## ZrW (Fd-3m)
RPA@r2SCAN results
heat of formation: 0.19 eV atom⁻¹

## rubidium potassium silver selenide (RbKAg₂Se₂) (P4mm)
HSE06 results
remark: doubtful: it includes the strain energy of another functional's geometry
heat of formation: -0.76 eV atom⁻¹

## HgPb₂SSe₂ (Imm2)
HSE06 results
heat of formation: -0.40 eV atom⁻¹

## Na4GaCl5 (C2/m)
PET-MAD-S 1.6 (machine-learned potential) results
heat of formation: -1.81 eV atom⁻¹